With DFT-PBEsol, we obtain for a neutral Te-on-As antisite in a sheet of As2Te3 (30-atom cell) (remark: doubtful: it relaxed to a cell whose proportions differ from the given one's by over 8%) an electron affinity of 4.18 eV.